{"compound": "cubic scandium(III) oxide", "space_group": "Ia-3, cubic", "system": "interstitial As (As_i)", "method": "DD-RSH-CAM", "remark": "a lower state may be missing; the host's gap may be too wide; this method missed its lab check", "trap level Et − Ev (3+/1+) [eV]": 3.79, "trap depth Ec − Et (3+/1+) [eV]": 3.49}
{"compound": "O3 on amorphous SiO2 bearing 2.1 nm⁻² –OSi(CH3)3 and 2.1 nm⁻² OH", "system": "intact molecule, surface coverage 0.69 nm^-2", "method": "r2SCAN+rVV10", "remark": "one small patch, and a learned potential made the glass; the surface is metastable, as it has a lower form; at best metastable, as a reacted form is lower in r2SCAN+rVV10", "adsorbate net charge from Bader analysis [e]": -0.03, "vacuum level shift upon adsorption [eV]": -0.04}
{"compound": "C", "space_group": "Fd-3m", "system": "In on C's site at the coherent twin boundary on (111), charge -1", "method": "r2SCAN", "Bader charge of In at the site nearest the fault plane [e]": 1.29, "distance between indium and its closest atom, for In on the site nearest the fault plane [Å]": 1.899, "QTAIM charge of In at a site remote from the fault [e]": 1.31, "dNN(In) far from the fault [Å]": 1.897}
{"compound": "the gas-phase reaction Ta(O)Me3 → Ta(O)Me2 + Me", "method": "a collision-limit estimate on CCSD(T)//PBE0-D3(BJ)", "remark": "not checked against measurements", "log10 of an upper bound on the high-pressure rate constant in s⁻¹ at 200 °C": -18.8, "log10 of an upper bound on the high-pressure rate constant in s⁻¹ at 300 °C": -12.3, "log10 of an upper bound on the high-pressure rate constant in s⁻¹ at 400 °C": -7.7}
{"compound": "rhombohedral IGZO (ZnInGaO4)", "space_group": "R3m, rhombohedral", "system": "Se substituting for O (Se_O), ordered structure, O site coordinated by 1 Ga and 3 Zn, neutral charge state", "method": "HSE06", "remark": "its small supercell probably lowers the symmetry", "selenium–zinc distance for the 3 closest zinc neighbors [Å]": 2.31, "stretching force constant between selenium and each of its 3 nearest zinc atoms [eV/Å²]": 8.0, "nearest-neighbor Se–Ga distance [Å]": 2.35, "Se–Ga stretching force constant for the nearest Ga atom [eV/Å²]": 7.9}
{"compound": "the reaction Al(C2H5)3* → Al(C2H5)2* + C2H5* on Al-terminated Al3Ta(110)", "method": "optB88-vdW//rev-vdW-DF2", "remark": "the same calculation in rev-vdW-DF2 missed its lab check; it probably has a faster way to split; an earlier saddle may be higher; the top lies below the separated reactants or products", "ETS − EIS, with the adsorbed reactant as initial state [eV]": 0.05, "transition-state energy referenced to the vapour-phase reactant [eV]": -1.34}
{"compound": "single Al atom on suspended monolayer h-BN with a six-atom nanopore (one ring missing), 6 rim atoms each saturated by one H", "method": "RPBE on r2SCAN+rVV10 geometries", "remark": "the same calculation in r2SCAN+rVV10 missed its lab check", "binding energy at the most stable site, relative to the free atom (positive = bound) [eV]": 0.28, "saddle-point energy for permeation relative to the free atom [eV]": 0.63, "energy at the most stable site relative to an adatom on the pristine sheet [eV]": -0.32, "energy relative to an adatom on the pristine sheet at the transition state for passing through [eV]": 0.59}
{"compound": "zb-AlN:Mg,Ti with Mg on 8.33% and Ti on 8.33% of cation sites", "system": "no applied stress, one SQS realization with cell contents Al40Mg4Ti4N48", "method": "LDA", "remark": "not checked against measurements", "a-axis lattice parameter [Å]": 4.383}